rev-vdW-DF2 run on adlayer of Cp on Si-terminated MnP-type RhSi(011) (axes b < a < c), surface cell area 1.58 nm² finished: work function at a coverage of 0.6 per nm² = 4.55 eV, average net Bader charge on each adsorbate at 0.6 nm^-2 = -0.48 e, work function at a coverage of 1.3 per nm² = 4.40 eV, average net Bader charge on each adsorbate at 1.3 nm^-2 = -0.84 e, work function at a coverage of 1.9 per nm² = 4.29 eV, average net Bader charge on each adsorbate at 1.9 nm^-2 = -0.97 e
rev-vdW-DF2 run on an adlayer of EtCp on Ru(10-15), 1.35 nm² cell finished: work function at a coverage of 0.7 per nm² = 4.26 eV, average net Bader charge on each adsorbate at 0.7 nm^-2 = -0.34 e, work function at a coverage of 1.5 per nm² = 3.87 eV, average net Bader charge on each adsorbate at 1.5 nm^-2 = -0.35 e, work function at a coverage of 2.2 per nm² = 3.68 eV, average net Bader charge on each adsorbate at 2.2 nm^-2 = -0.37 e
RPBE on rescaled r2SCAN geometries run on RuAl in Pm3̄m, unsupported Ø 0.49 nm nanowire with [110] axial orientation, made, 6 atoms per unit cell, composition Al₃Ru₃ (remark: this method missed its lab check on elements' work functions; partly reconstructed from the ideal cut) finished: electron work function = 4.04 eV
rev-vdW-DF2 run on CH₃O adlayer on the Mo(321) surface, surface cell area 1.11 nm² (remark: a forced packing, past saturation) finished: work function at a coverage of 12.6 per nm² = 2.46 eV, average net Bader charge on each adsorbate at 12.6 nm^-2 = -0.62 e
rev-vdW-DF2 run on PF₃ adlayer on the Pt(111) surface, surface cell area 1.29 nm² finished: work function at a coverage of 5.4 per nm² = 5.52 eV, average net Bader charge on each adsorbate at 5.4 nm^-2 = 0.22 e
RPBE on rescaled r2SCAN geometries run on Al in Fm-3m, free-standing 1.15 nm thick (111) film, 5 atomic layers, with 7.3 F atoms/nm² adsorbed in an ordered layer on the top face (remark: this method missed its lab check on elements' work functions) finished: (Φ_top + Φ_bottom)/2 = 4.25 eV
RPBE//r2SCAN+rVV10 run on clean Cu(111) surface after uptake of 1.5 O atoms/nm², 0.66 nm² surface cell (remark: r2SCAN+rVV10 missed its lab check on level shifts) finished: E_vac − EF = 4.94 eV, Φ(modified) − Φ(unmodified) = 0.28 eV
RPBE on rescaled r2SCAN geometries run on W in Im-3m, free-standing 0.45 nm thick (110) film, 2 atomic layers (remark: this method missed its lab check on elements' work functions) finished: electron work function = 4.43 eV